First-principles data

| Compound | Space group | Theory | Result |
|---|---|---|---|
| Sc2Mo2C3 | C2/m | r2SCAN | imaginary part of the interband dielectric function at 3 eV 14; imaginary part of the interband dielectric function at 5 eV 9.9 |
| In4Te3Se | P2/c | r2SCAN+rVV10 | EF-referenced center of mass of the occupied Te 5p partial DOS -3.41 eV; electron occupation of the 4p subshell per selenium atom 4.5; EF-referenced center of mass of the occupied Se 4p partial DOS -3.60 eV |
| Rh6AuGa5 | Cmmm | r2SCAN | Rh-4d N(EF) per eV per Rh atom 0.31; Au-5d N(EF) per eV per Au atom 0.14; Ga-4s N(EF) per eV per Ga atom 0.011; Ga-4p N(EF) per eV per Ga atom 0.086 |
| C11H19NO | No. 4 | r2SCAN+rVV10 | mean Bader basin volume V_Bader of C 9.0 Å^3; mean Bader basin volume V_Bader of H 6.1 Å^3; mean Bader basin volume V_Bader of O 16.0 Å^3; mean Bader basin volume V_Bader of N 13.3 Å^3 |
| Gd3GaN | Pm-3m | r2SCAN | mean atomic volume 22.2 Å3/atom |
| CdGaAsS | No. 160 | r2SCAN | electron eff. mass (ab plane) 0.073 m_0; c-axis electron effective mass 0.12 m_0 |
| VAsO4 | No. 52 | HSE06 | calculated Eg^dir 2.87 eV; calculated band gap with SOC 2.55 eV |
| Na2TlSbS4 | No. 114 | r2SCAN+rVV10 | S NQCC (absolute value) 31.7 MHz; highest pure quadrupole resonance frequency of sulfur 15.9 MHz |
| PaPuMoO6 | No. 163 | r2SCAN+U | spin splitting between the valence band edges 1.46 eV; conduction band edge splitting ΔEc between spin channels 1.05 eV |
| Cs2RbInP2 | No. 72 | r2SCAN+rVV10 | me* 0.23 m_0 |
| YbReN3 | C2/c | HSE06 | calculated Eg^dir 0.81 eV; calculated band gap with SOC 0.33 eV; calculated smallest same-k valence-to-conduction gap with SOC 0.36 eV |
| Ti2Ta4In3C3 | No. 15 | r2SCAN | N(EF) 0.30 per eV per atom |
| RbAgHfF6 | P-31c | r2SCAN | calculated Eg^dir 3.85 eV; calculated band gap with SOC 3.75 eV |
| Ba6Pd2O | No. 15 | r2SCAN | mean atomic volume 45.0 Å3/atom |
| AgBiCuF6 | No. 15 | r2SCAN | E_hull 105 meV/atom; cohesive energy per atom 3.53 eV atom⁻¹; calculated density 6.01 g/cm3; SOC-corrected formation energy -1.871 eV atom⁻¹ |
| BaCuAmS3 | Cmcm | r2SCAN | Cu–S nearest-neighbor distance 2.32 Å; Am–S nearest-neighbor distance 2.75 Å; Ba–S nearest-neighbor distance 3.18 Å |